crystal	system	method	remark	result
sinoite (disilicon dinitride oxide)	chromium interstitial defect (Cr_i)	DD-RSH-CAM	a lower state may be missing; this method missed its lab check	lowest thermodynamically stable charge state -3 e
interstitial H in the SiO2/Si(110) interface region	3.4 Å on the Si side of interface 2, coordinated by 2 Si at charge +1 and by 1 Si at charge -1	HSE06	one site in one model; shallow levels aren't counted; its depth differs with its charge	ground-state charge state in the p-type limit (E_F at the Si VBM) 1 e; equilibrium defect charge for the Fermi level at E_C of Si -1 e